SevenNet-l3i5 (machine-learned potential) run on CuO₆Sr₄Zn (C2/m) finished: lowest ω_opt(Γ) (< 0 if imaginary) = 100.2 cm⁻¹